First-principles data

formula & symmetry & case & theory & result \\
\hline
(100)-oriented GaTa4Te4Se4 surface & F-43m, No. 216 & - & RPBE & DFT-RPBE adsorption energy E_ads of H 0.18 eV \\
Al2IrO6 & P42/mnm & (110) surface & RPBE & DFT-RPBE adsorption energy E_ads of H -1.33 eV; RPBE adsorption energy of CH3 -0.06 eV; difference in adsorption energy (H minus CH3) calculated with the RPBE functional -1.27 eV \\
(001)-oriented SrCaAu2 surface & Pmma, No. 51 & - & RPBE & DFT-RPBE adsorption energy E_ads of H -0.082 eV; RPBE adsorption energy of CO -0.36 eV; difference in adsorption energy (H minus CO) calculated with the RPBE functional 0.28 eV \\
(001)-oriented PrEu2 surface & I4/mmm, No. 139 & - & RPBE & DFT-RPBE adsorption energy E_ads of H -0.59 eV \\